First-principles data

Si solute at the Σ5(310)[001] STGB in fcc Cu, solute swapped for a Cu atom 1.1 Å from the plane of the boundary, one per 0.81 nm² of boundary area by r2SCAN (remark: this method missed its lab check) -> segregation energy from a substitutional site in bulk Cu (negative if bound) -0.33 eV